Calculated properties

With Stillinger-Weber (force field), we obtain for orthorhombic Hg7SSe6 [Imm2, no. 44] a bulk elastic modulus of 54 GPa.

With MACE-MPA-0 (machine-learned potential), we obtain for tetragonal Sr2AlBiO6 [P4/mmm, no. 123] a bulk elastic modulus of 127 GPa.

Calculations on CuAu-type InGaAs2 with DFT-r2SCAN yield a bulk elastic modulus of 65 GPa.

Calculations on orthorhombic Ca2Ir2O5 [Pbam, no. 55] with DFT-PBEsol yield a bulk elastic modulus of 180 GPa.

As measured, ZrO2 (ZrO2 type, 7-coordinated, P21/c) has a bulk modulus of 210 GPa. With PET-OMAD-S (machine-learned potential), we obtain for orthorhombic ZrO2 [Pnma, no. 62] a bulk elastic modulus of 116 GPa.

Calculations on ScNbInC [P-6m2] with PET-OMat-S (machine-learned potential) yield a bulk elastic modulus of 107 GPa.

Calculations on monoclinic Ir2PtNiGe4 [Pm, no. 6] with PET-OMat-S (machine-learned potential) yield a bulk elastic modulus of 153 GPa.

In the lab, Cu (Fm-3m) shows a bulk modulus of 140 GPa (cold-drawn). With EAM (force field), we obtain for hcp Cu [P63/mmc] a bulk elastic modulus of 130 GPa.

With DFT-PBE, we obtain for rhombohedral HfSSe [R3m, no. 160] (remark: doubtful: differences from other cells or methods may come from unequal k-meshes, smearings or other settings) a bulk elastic modulus of 40 GPa.

Calculations on LiScO2 [R-3m] with DFT-PBEsol yield a bulk elastic modulus of 115 GPa.

When AgNO3 (Pbca) is measured, the bulk modulus is 28.8 GPa. Calculations on rhombohedral AgNO3 [R-3c, no. 167] with DFT-PBEsol yield a bulk elastic modulus of 45 GPa.

With MACE-MPA-0 (machine-learned potential), we obtain for tetragonal BaSrIrO4 [I4mm, no. 107] a bulk elastic modulus of 113 GPa.

Calculations on rhombohedral TiScAl2O6 [R3, no. 146] with SevenNet-0 (machine-learned potential) yield a bulk elastic modulus of 185 GPa.

With PBEsol+D3(BJ)-ATM, we obtain for trigonal Al3P2As [P3m1, no. 156] a bulk elastic modulus of 86 GPa.

Experiment gives MnF2 (P42/mnm) a bulk modulus of 89 GPa (rutile, ultrasonic). With DFT-r2SCAN, we obtain for rutile-type MnF2 a bulk elastic modulus of 97 GPa.

When GaAs (phase not stated) is measured, the bulk modulus is 75.5 GPa (298 K, cubic, from single-crystal elastic constants). With DFT-r2SCAN, we obtain for wurtzite GaAs [P63mc, no. 186] a bulk elastic modulus of 73 GPa.

Calculations on trigonal Ga2CO [P3m1, no. 156] with SevenNet-l3i5 (machine-learned potential) yield a bulk elastic modulus of 134 GPa.

Calculations on PtNiCu2Al4 [Pmm2] with PET-OMat-S (machine-learned potential) yield a bulk elastic modulus of 141 GPa.

With DFT-PBEsol, we obtain for hexagonal Y2InGaO6 [P-6m2, no. 187] a bulk elastic modulus of 163 GPa.

With PET-OMat-S (machine-learned potential), we obtain for orthorhombic AgInSn [Amm2, no. 38] (remark: doubtful: it relaxed to a cell whose proportions differ from the given one's by over 8%) a bulk elastic modulus of 46 GPa.

Calculations on tetragonal K2ZrWO6 [P4/mmm, no. 123] with PET-MAD-S 1.6 (machine-learned potential) yield a bulk elastic modulus of 159 GPa.

With EAM (force field), we obtain for L12 NiPt3 [Pm-3m, no. 221] (remark: not the ground state) a bulk elastic modulus of 265 GPa.

Calculations on tetragonal Al3PAs2 [I-4m2, no. 119] with PET-OMat-S (machine-learned potential) yield a bulk elastic modulus of 72 GPa.

Calculations on cubic BaPbTi2O6 [Fm-3m, no. 225] with DFT-PBEsol yield a bulk elastic modulus of 185 GPa.

With PET-OMat-S (machine-learned potential), we obtain for trigonal PbGa2H2 [P-3m1, no. 164] a bulk elastic modulus of 40 GPa.

Measurements on Pt (Fm-3m) find a bulk modulus of 277 GPa (isothermal). With RPBE, we obtain for fcc Pt a bulk elastic modulus of 228 GPa.

When HfO2 (PbCl2 type, Pnma) is measured, the bulk modulus is 340 GPa. Calculations on tetragonal HfO2 with DFT (LDA) yield a bulk elastic modulus of 227 GPa.

With PET-OMat-S (machine-learned potential), we obtain for monoclinic FeCd13 [C2/m, no. 12] a bulk elastic modulus of 47 GPa.

With PET-MAD-S 1.6 (machine-learned potential), we obtain for monoclinic ZrHfSiGe [Pm, no. 6] a bulk elastic modulus of 129 GPa.

With PET-OMat-S (machine-learned potential), we obtain for MgSnN2 [P3m1] a bulk elastic modulus of 111 GPa.

Calculations on ZnSiN2 [P3m1] with vdW-DF-cx yield a bulk elastic modulus of 177 GPa.

With PET-OMat-S+D3(BJ) (machine-learned potential), we obtain for trigonal Cd2BeSeTe2 [P3m1, no. 156] a bulk elastic modulus of 48 GPa.